DFT results

Crystal  Symmetry  Case  Theory  Remark  Result  experimental value
Ga4 Mn3 Re1 Si4  I4mm, No. 107  -  r2SCAN+rVV10  doubtful: it includes the strain energy of another functional's geometry  formation energy referenced to the P4/nmm phases of ReGaSi and MnGaSi 21.03 meV per atom  -
Ge2 Hf1 O8 Si1  Pmmm, No. 47  -  PET-MAD-S 1.6 (machine-learned potential)  -  incompressibility 244 GPa  -
Cd1 O3 Sr2  I4/mmm, No. 139  pressurized to 16 GPa  PBEsol  doubtful  lowest zone-centre optic mode frequency (negative when imaginary) 94.31 cm-1  -
Ru1 Ta1 V1 W1  P4mm, No. 99  uniaxially strained by -1.5% along [110]  PET-MAD-S 1.6 (machine-learned potential)  without LO-TO splitting  highest-frequency Γ mode without LO–TO splitting 283 cm-1  -
Se1 Zn1  R3m, No. 160  -  r2SCAN  -  lowest zone-centre optic mode frequency (negative when imaginary) 33.34 cm-1  -
F6 Nb1 Zn1  P312, No. 149  -  r2SCAN  -  cell volume per atom 12.8 Å³/atom  -
Ga2 Li2 S3 Se1  C2, No. 5  -  HISS  -  polycrystalline transverse sound velocity 2.727 km s⁻¹; θD from elastic constants 330.7 K  -
KTaO3  Cmmm  -  HSE06+BSE  -  n_BSE(589 nm) 2.237  KTaO3 (Pm-3m): refractive index 2.2425 (at 589 nm)
Hf2Mo2CN3  P4/mmm  -  SevenNet-0 (machine-learned potential)  without LO-TO splitting  highest-frequency Γ mode without LO–TO splitting 485 cm-1  -
Nb1 Ni3  Pm-3n, No. 223  -  HSE06  -  calculated VBM–CBM gap 0.00 eV  -
Hg1 Se1 Te2 Zn2  Imm2, No. 44  -  BEEF-vdW  -  cell volume per atom 30.6 Å³/atom  -
Au1 La1 Sc1 Si2  I-4m2, No. 119  -  PBEsol  -  electrical resistivity at 300 K 61.9 micro-ohm cm  -
Sr2ZnCd3Pb2Si2  C2  -  HISS  -  calculated VBM–CBM gap 0.00 eV  -
In2 N4 Sc1 Y1  I4/mmm, No. 139  pressurized to 8 GPa  HSE06  without LO-TO splitting  highest-frequency Γ mode without LO–TO splitting 541 cm-1  -
Cd3HgSSeTe2  Cm  -  HSE06  -  calculated VBM–CBM gap 0.98 eV  -
ZnCd3Te4  Amm2  -  HSE06  doubtful: it includes the strain energy of another functional's geometry  formation energy referenced to the P42/mnm phases of ZnTe and CdTe 9.822 meV per atom  -
Sn3PbSi2  Imm2  +2.4% biaxial strain in the (100) plane  HSE06  -  D(E) averaged from about 0.2 eV below to about 0.2 eV above EF 0.062 states/eV per atom; elastic strain energy 11.12 meV per atom; average of the two in-plane principal stresses (tension taken as positive) 2.279 GPa  -
In3 La1 Sc2  P4/mmm, No. 123  constrained to the LaY2In3 lattice  LDA  -  calculated VBM–CBM gap 0.00 eV  -
Ag1 Co1 P1  F-43m, No. 216  -  SCAN+rVV10  -  D(E) averaged from about 0.2 eV below to about 0.2 eV above EF 0.401 states/eV per atom; mean Fermi velocity ⟨vF⟩ 6.869 10⁵ m/s; electron spin polarization in an energy window around EF 8.10 %; max. atomic spin moment ms 1.615 μ_B  -
Bi1 S4 Sb3 Se1 Te1  Cm, No. 8  -  r2SCAN+D3(BJ)  -  cell volume per atom 27.1 Å³/atom  -
zabuyelite (Li2CO3)  C2/c  -  PBEsol  -  lowest zone-centre optic mode frequency (negative when imaginary) 92.44 cm-1  -
Ga1 Mg1 Se2 Te2 Tl1  C2, No. 5  -  r2SCAN+rVV10  -  effective mass of electrons 0.23 m_e  -
B33 ZrAl  -  -  WC  -  D(E) averaged from about 0.2 eV below to about 0.2 eV above EF 0.749 states/eV per atom  -
Cd4 S1 Se3  P-43m, No. 215  -  Stillinger-Weber (force field)  -  cell volume per atom 26.9 Å³/atom  -
In2SbS  P4/mmm  -  r2SCAN  without LO-TO splitting  highest-frequency Γ mode without LO–TO splitting 185 cm-1  -
Cu1 Zn6 Zr2  P6/mmm, No. 191  -  SCAN  -  calculated VBM–CBM gap 0.00 eV  -
Al1 Au2 Y2  Cmmm, No. 65  -  PBEsol  -  incompressibility 83 GPa  -
InSnF5  Immm  +0.75% biaxial strain in the (001) plane  SevenNet-0 (machine-learned potential)  -  cell volume per atom 21.2 Å³/atom  -
Cu2 Ge1 Mg1 Se1 Te3  Cm, No. 8  -  HSE06  -  ΔEf -0.45 eV per atom  -
RbCuCl2  P4/nmm  -  HSE06  -  ΔEf -1.34 eV per atom  -
Nb3 Ni2  I4/mmm, No. 139  -  r2SCAN+SOC  -  D(E) averaged from about 0.2 eV below to about 0.2 eV above EF 0.875 states/eV per atom  -
In1 Se1  C2/m, No. 12  +1.5% (100) biaxial strain  r2SCAN+rVV10  doubtful: it relaxed to a cell whose proportions differ from the given one's by over 8%  elastic strain energy 2.081 meV per atom; average of the two in-plane principal stresses (tension taken as positive) 0.807 GPa  -